{"compound": "YPd2Cu6Au4(011)", "space_group": "No. 71", "method": "r²SCAN", "surface energy per unit area [J/m²]": 1.27}
{"compound": "Rb3SbTe4", "space_group": "No. 217", "method": "HSE", "calculated minimum direct band gap [eV]": 1.26}
{"compound": "MgNiIr5CdB2(30-1)", "space_group": "No. 10", "method": "r²SCAN", "surface energy per unit area [J/m²]": 2.05}
{"compound": "ReN2H", "space_group": "No. 31", "method": "r2SCAN+rVV10", "mean atomic volume [Å³/atom]": 9.0}
{"compound": "Pb2PtHfSn2O12", "space_group": "No. 13", "method": "HSEsol", "mean atomic volume [Å³/atom]": 12.0}
{"compound": "Ca2Zr3O8(02-1)", "space_group": "No. 2", "method": "r²SCAN", "IP [eV]": 5.89}
{"compound": "TiTa3Al8", "space_group": "No. 123", "system": "H interstitial (H_i)", "method": "r²SCAN", "binding energy of an extra hydrogen atom to the host lattice [eV]": 0.78, "relaxation volume of one H interstitial [Å3]": 1.1, "ΔM_tot of the cell on adding one H atom [Bohr magnetons]": 0.20}
{"compound": "La12MgSi5", "space_group": "No. 71", "method": "r²SCAN", "density [g cm⁻³]": 5.42, "decomposition energy ΔE_d (compound minus competing phases) [meV atom⁻¹]": 45, "cohesion energy [eV atom⁻¹]": 4.49, "N(E_F) [per eV per atom]": 0.82}
{"compound": "Sr4PdO5", "space_group": "No. 87", "method": "r²SCAN", "net spin moment [μB per atom]": 0.00}
{"compound": "PbMg2ZrO6", "space_group": "R3", "system": "neutral O vacancy, O-rich", "method": "r²SCAN", "formation energy E_f [eV]": 2.16}
{"compound": "BiFeO4", "space_group": "No. 65", "method": "r2SCAN+U", "enthalpy of formation [eV atom⁻¹]": -1.27}
{"compound": "CaPtSiO5", "space_group": "No. 19", "system": "neutral vacancy on the O sublattice (V_O), O-rich conditions", "method": "r²SCAN", "formation energy E_f [eV]": 2.60}
{"compound": "Ca8In2O11", "space_group": "No. 63", "method": "r2SCANh", "calculated E_g [eV]": 4.14}
{"compound": "MgGa2Al2O7(100)", "space_group": "No. 11", "method": "r²SCAN", "surface energy per unit area [J/m²]": 1.26}
{"compound": "TaVO4", "space_group": "No. 113", "method": "r2SCAN+rVV10", "net spin moment [μB per atom]": 0.00}
{"compound": "NaGdI4", "space_group": "No. 10", "method": "r²SCAN", "enthalpy of formation [eV atom⁻¹]": -1.54}
{"compound": "LaNi2Zn3(11-21)", "space_group": "No. 191", "system": "NM calculation", "method": "r²SCAN", "surface energy per unit area [J/m²]": 1.22}
{"compound": "double perovskite La2MgSnO6", "method": "HSE", "calculated minimum direct band gap [eV]": 6.12}
{"compound": "Bi2SiO5", "space_group": "No. 36", "method": "r²SCAN", "enthalpy of formation [eV atom⁻¹]": -1.99}
{"compound": "Sr4HfTi2O10(001)", "space_group": "No. 4", "method": "the study of adsorption in HSE06+D4 (starting from r2SCAN's structures)", "ΔE_ads(CO) at the HSE06-D4 level [eV]": -1.00}
{"compound": "K2MgSiS4", "space_group": "P4/nbm", "method": "r2SCAN+rVV10", "enthalpy of formation [eV atom⁻¹]": -1.34}
{"compound": "KY2CuTeSe3", "space_group": "No. 63", "method": "r2SCAN+rVV10", "enthalpy of formation [eV atom⁻¹]": -1.67}
{"compound": "CaLa2Ga(001)", "space_group": "No. 123", "method": "r²SCAN", "surface energy per unit area [J/m²]": 0.70}
{"compound": "Cd2AlTaO6", "space_group": "No. 14", "method": "r²SCAN", "net spin moment [μB per atom]": 0.00}